| Crystal | Symmetry | System | Method | Remark | Result |
|---|---|---|---|---|---|
| delafossite YCuO2 | R-3m | +0.8% biaxial strain in the (0001) plane | DFT-PBEsol | - | elastic strain energy 1.016 meV atom⁻¹; ⟨σ∥⟩ (tension positive) 1.529 GPa |
| InAlP2 | P3m1 | -1.5% uniaxial strain along [0001] | DFT-PBEsol | - | elastic strain energy 2.183 meV atom⁻¹; uniaxial stress (+ tensile, − compressive) -2.031 GPa |
| laitakarite (Bi4Se3) | R-3m | -4.5% uniaxial strain along [1-100] | vdW-DF-cx | - | elastic strain energy 7.158 meV atom⁻¹; uniaxial stress (+ tensile, − compressive) -1.754 GPa |
| Na2YBiTe3Se | Pm | -2% biaxial strain in the (010) plane | PET-MAD-S 1.6 (machine-learned potential) | - | elastic strain energy 5.091 meV atom⁻¹; ⟨σ∥⟩ (tension positive) -1.343 GPa |
| CdZn2S3 | I-4m2 | +1.5% biaxial strain in the (001) plane | Stillinger-Weber (force field) | - | elastic strain energy 3.714 meV atom⁻¹; ⟨σ∥⟩ (tension positive) 1.843 GPa |
| ZnO2 | Pa-3 | +3% biaxial strain in the (001) plane, other dimensions held | DFT-PBEsol | - | elastic strain energy 17.35 meV atom⁻¹; ⟨σ∥⟩ (tension positive) 8.795 GPa |
| rock-salt YN | Fm-3m | +1.5% biaxial strain in the (001) plane | DFT-PBEsol | - | elastic strain energy 7.429 meV atom⁻¹; ⟨σ∥⟩ (tension positive) 5.333 GPa |
| Ga2Te3 | I4_1md | +1.5% biaxial strain in the (001) plane | DFT (r2SCAN) | - | elastic strain energy 2.926 meV atom⁻¹; ⟨σ∥⟩ (tension positive) 0.851 GPa |
| FrCs3Br4 | Cmmm | -2.25% biaxial strain in the (010) plane | DFT (r2SCAN) | - | elastic strain energy 5.543 meV atom⁻¹; ⟨σ∥⟩ (tension positive) -0.850 GPa |
| NaMgBN2 | I-4m2 | -0.75% uniaxial strain along [001] | DFT (r2SCAN) | - | elastic strain energy 0.213 meV atom⁻¹; uniaxial stress (+ tensile, − compressive) -0.594 GPa |
| alpha-Al4SiC4 | - | +1.5% biaxial strain in the (0001) plane, other dimensions held | PET-OMAD-S (machine-learned potential) | - | elastic strain energy 7.132 meV atom⁻¹; ⟨σ∥⟩ (tension positive) 6.575 GPa |
| MnTe | Cmc2_1 | +0.8% uniaxial strain along [100] | MACE-MPA-0 (machine-learned potential) | doubtful | elastic strain energy 0.203 meV atom⁻¹; uniaxial stress (+ tensile, − compressive) 0.245 GPa |